According to DFT-HSE06, MgHgS2 in Pna21 has a theoretical band gap E<sub>g</sub> of 2.4 eV. According to r2SCAN+rVV10, orthorhombic Cu<sub>3</sub>Sc<sub>4</sub>Te<sub>8</sub> in Imm2 has an average Bader charge of Cu of 0.21 e, an average Bader charge of Sc of 1.66 e and an average Bader charge of Te of -0.91 e. At the DFT-r2SCAN level, ScWCr4 in F-43m shows an E<sub>form</sub> of 0.2 eV/atom. At the DFT-r2SCAN level, tetragonal HfPd<sub>7</sub>As<sub>2</sub> in I4/mmm shows an E<sub>form</sub> of -0.6 eV/atom. According to DFT-r2SCAN, orthorhombic Ta<sub>6</sub>VFe<sub>5</sub> in Cmmm has an electronic density of states at the Fermi level N(E<sub>F</sub>) of 0.76 per eV per atom. At the DFT-r2SCAN level, tetragonal SrYGa<sub>2</sub> in P4/mmm shows a spectral extent of optical hyperbolicity of 0.00 eV and an average imaginary part of the interband relative permittivity (800–2500 nm) of 22. According to DFT-r2SCAN, orthorhombic In<sub>5</sub>Te in Cmmm has an E<sub>form</sub> of 0.0 eV/atom. According to DFT-r2SCAN, tetragonal MnFeCo<sub>2</sub> in P4/mmm has an electric field gradient V<sub>zz</sub> at Mn of 0.26 ×10²¹ V/m², a Mn quadrupolar asymmetry parameter η<sub>Q</sub> of 0.00, a magnitude of the Mn quadrupole coupling constant of 2.04 MHz, a maximum manganese nuclear quadrupole resonance (NQR) frequency of 0.611 MHz, an electric field gradient V<sub>zz</sub> at Fe of -0.38 ×10²¹ V/m² and a Fe quadrupolar asymmetry parameter η<sub>Q</sub> of 0.00. At the r2SCAN+rVV10 level, PdZrTe2 in P3m1 shows a shear elastic modulus of 15.3 GPa, an elastic modulus of 40.6 GPa, a Poisson's ratio of 0.33, a theoretical density of 6.71 g/cm^3, a bulk modulus under hydrostatic loading of 30.6 GPa and an A<sub>U</sub> of 2.7. According to r2SCAN+rVV10, Cs2Pt3S6U in Fmmm, no. 69 has a shear elastic modulus of 16.5 GPa, an elastic modulus of 42.6 GPa, a Poisson's ratio of 0.29, a theoretical density of 6.83 g/cm^3, a bulk modulus under hydrostatic loading of 31.0 GPa and an A<sub>U</sub> of 0.69. At the r2SCAN+rVV10 level, monoclinic Y<sub>6</sub>ZnTe<sub>3</sub>Se<sub>2</sub> in C2/m (remark: metallic, and in good metals electrons carry most of the heat) shows a B/G ratio of 1.67, a longitudinal wave velocity of 4.53 km s⁻¹, a transverse speed of sound of 2.62 km s⁻¹, a mean sound velocity v<sub>m</sub> of 2.90 km s⁻¹, a Debye temperature (Θ<sub>D</sub>) of 289 K and a minimum lattice thermal conductivity of 0.61 W m-1 K-1. According to r2SCAN+rVV10, monoclinic C<sub>8</sub>H<sub>6</sub>ClN<sub>2</sub>S<sub>2</sub> in P2<sub>1</sub> has a volume of 12 Å^3/atom. At the DFT-r2SCAN level, Cr<sub>2</sub>AlB<sub>2</sub> MAB phase shows a volume of 9 Å^3/atom. According to r2SCAN+rVV10, tetragonal Y<sub>5</sub>Te<sub>4</sub>Se in I4/mmm has a C11 of 110 GPa, a C12 of 66.9 GPa, a C13 of 39.5 GPa, a C33 of 94.3 GPa, a C44 of 16.7 GPa and a C66 of 80.5 GPa. At the r2SCAN+rVV10 level, Br6GdTl3 in C2, no. 5 shows a shortest Gd–Br bond length of 2.82 Å and a shortest Tl–Br bond length of 3.22 Å. According to r2SCAN+rVV10, Li2TlSbCl6 in R-3 has a hole effective mass in the ab plane of 1.0 m_e and a c-axis hole effective mass of 0.62 m_e.